Computed values

We ran sX-LDA on Hf2Zr3Rh (R-3m) (on the lattice of Hf2Ti3Rh) and found that its calculated Eg is 0.0 eV. We ran DD-RSH-CAM on orthorhombic Cu4K4SeS3 (Imm2, No. 44) (+2.4% biaxial strain in the (010) plane, other dimensions held) and found that its calculated Eg is 2.0 eV. We ran PBEsol+DMFT on rhombohedral FeNaO3 (R-3, No. 148) and found that its calculated Eg is 1.4 eV. When beta-cristobalite SiO2 (I-42d, No. 122) (+0.8% biaxial strain in the (001) plane) is calculated with r2SCANh, the calculated Eg is 7.4 eV. Experiment gives unstrained SiO2 (quartz, P3121) a band gap of 9.0 eV (approximate).